LDA predicts that Ba2Ag [P-3m1] has an average DOS within approximately ±0.2 eV of the Fermi level of 0.953 states/eV per atom and a ⟨v_F⟩ of 3.853 10⁵ m/s.
r2SCAN gives Ca3GaO [Pm-3m] a volume per atom of 22 Å3/atom.
r²SCAN+D3(BJ) gives NTe2O [P-1] a mass per unit volume of 5.905 g/cc, a mean nearest-neighbour distance of 2.012 angstrom, a length of lattice vector a of 3.289 angstrom, a unit-cell parameter b of 9.564 angstrom, a cell length c of 10.82 angstrom and a mean first-shell distance ⟨R⟩ for the Te site of 2.040 angstrom.
SevenNet-l3i5 (machine-learned potential) gives Na3AgTe [P63/m] a formation enthalpy of -0.5 eV per atom.